## Rb2YUSe4 (space group P2/m)
HSE results
calculated band-gap energy: 0.94 eV

## monoclinic BiCs5Mo4O16 (space group C2/c)
HSE results
calculated band-gap energy: 4.87 eV